DFT results

Task: estimate the PBEsol result for SnGaBO4 [Pnma].
Answer: average volume per atom 12.1 A^3/atom

Q: What does rev-vdW-DF2 give for Pd2TeSe3 [Pc] (+1.5% biaxial strain in the (010) plane, other dimensions held)?
A: The DOS within ~0.4 eV of E_F is 0.585 states/eV per atom, the E_strain is 4.648 meV/atom and the mean biaxial stress (tension positive) is 2.397 GPa.

Task: estimate the PET-OMAD-S (machine-learned potential) result for tetragonal scheelite BiVO4 [I41/a] (-1% uniaxial strain along [001]).
Answer: E_strain 0.502 meV/atom and axial stress under uniaxial loading (tensile positive) -1.265 GPa

Q: What does EAM (force field) give for TiW2Mo4Al [R3m] (R3m ordered phase, 75% dissimilar pairs)?
A: The average volume per atom is 16.3 A^3/atom.

Q: What does r²SCAN give for In3B2SbAs4 [Imm2] (-1.2% uniaxial strain along [100])?
A: The average volume per atom is 23.0 A^3/atom.

Task: estimate the rVV10 result for C6H4S4 [P-1] (remark: doubtful).
Answer: electron band mass 2.97 m_e

Task: estimate the r²SCAN result for Mg2In2Se3Te2 [P-3m1] (with the lattice vectors of Mg2In2S3Te2).
Answer: electron band mass 0.27 m_e

Task: estimate the LDA result for a 2D sheet of HfZrTaS6.
Answer: workfunction 5.52 eV

Q: What does MS2 give for Sr2Lu2O5 [P4/mmm] (remark: doubtful)?
A: The hole conductivity effective mass (directional harmonic mean) is 1.599 m_e.

Task: estimate the HSE06+D3(BJ) result for C18H12P4 [P-1] (remark: doubtful: it includes the strain energy of another functional's geometry).
Answer: ΔE_f 0.24 eV per atom

Task: estimate the HSE06 result for Au8Zn2Cd [C2/m].
Answer: calculated energy band gap 0.00 eV

Q: What does HSE12 give for BaHOBr [P63mc]?
A: The calculated lowest direct band-gap energy E_dir is 6.240 eV and the hole conductivity effective mass (directional harmonic mean) is 2.060 m_e.

Q: What does r²SCAN give for Ba5Sr3Ca2Zn2 [I4mm] (I4mm ordered phase, 47% dissimilar pairs)?
A: The average volume per atom is 48.5 A^3/atom.

Task: estimate the PBEsol result for CaMg2S3 [C2/m].
Answer: ε(0) 14.9

Task: estimate the PBEsol result for Mg2CdSnSe4 [Pmm2].
Answer: DOS within ~0.4 eV of E_F 0.099 states/eV per atom

Task: estimate the BLYP result for Ag8Al3Ga3 [Pm] (Pm ordered phase, 58% dissimilar pairs) (remark: doubtful: it includes the strain energy of another functional's geometry).
Answer: energy per atom referenced to the Pm-ordered phase with 67% unlike pairs -0.724 meV/atom